formula  space group  lab value  functional  result
orthorhombic Y$_4$RuZn$_3$  #47  -  DFT (r2SCAN)  free-carrier plasma frequency 3.76 eV; rms Fermi velocity ⟨v_F²⟩^(1/2) 3.89 ×10⁵ m/s; ρ$_{0λ}$ product 15.2 ×10⁻¹⁶ Ω m²; minimum unscreened plasma frequency 3.08 eV; ω$_p$,max 4.25 eV; ρ$_{0λ}$ along the best axis 12.6 ×10⁻¹⁶ Ω m²
YNiIO6  P312  -  hybrid DFT (HSE06)  calculated electronic band gap 3.90 eV
C10H5Cl4NS2  P21  -  r2SCAN+rVV10  elastic stiffness C46 -0.8 GPa
monoclinic NbFe$_2$Ni$_8$  #12  -  DFT (r2SCAN)  elastic stiffness C11 329 GPa; elastic stiffness C12 175 GPa; elastic stiffness C13 117 GPa; elastic stiffness C22 274 GPa; elastic stiffness C23 170 GPa; elastic stiffness C33 324 GPa
orthorhombic CaWO$_4$  #36  CaWO4 (I41/a): bulk modulus 78 GPa; CaWO4 (scheelite, I41/a): pressure slope of the gap -2.1 meV/GPa (direct gap)  DFT (r2SCAN)  pressure coefficient of the band gap dE_g/dP 20.6 meV/GPa; calculated derivative of the band gap with respect to ln V -1.87 eV; bulk modulus under hydrostatic loading 90.7 GPa
rhombohedral Sc$_4$PdPt$_2$Zn  #166  -  DFT (r2SCAN)  mean net atomic charge of Sc from Bader analysis 1.62 e; mean net atomic charge of Pd from Bader analysis -1.34 e; mean net atomic charge of Pt from Bader analysis -2.18 e; mean net atomic charge of Zn from Bader analysis -0.79 e
cubic ZnGa$_7$  #225  -  DFT (r2SCAN)  Zn 3d partial density of states at the Fermi level per eV per Zn atom 0.011; Ga 4s partial density of states at the Fermi level per eV per Ga atom 0.12; Ga 4p partial density of states at the Fermi level per eV per Ga atom 0.23
rhombohedral NaLi$_2$BiBr$_6$  #146  -  r2SCAN+rVV10  energy separation ΔE to the next valence band 0.34 eV
hexagonal La$_3$SnN  #194  -  r2SCAN+rVV10  V$_{zz}$(N) -0.53 ×10²¹ V/m²; quadrupole asymmetry parameter for nitrogen 0.00; N NQCC (absolute value) 0.263 MHz; highest NQR transition frequency for N 0.197 MHz
tetragonal Ti$_2$IrPdCu$_2$Al$_2$  #115  -  DFT (r2SCAN)  R(450 nm) 40 %; R(550 nm) 49 %; R(633 nm) 55 %; R(650 nm) 56 %
triclinic C$_5$H$_5$BF$_3$NO  #2  -  hybrid DFT (HSE06)  calculated electronic band gap 3.43 eV
Ir5Ga6  Immm  -  DFT (r2SCAN)  average Bader volume per Ir atom 18.8 Å3; average Bader volume per Ga atom 11.1 Å3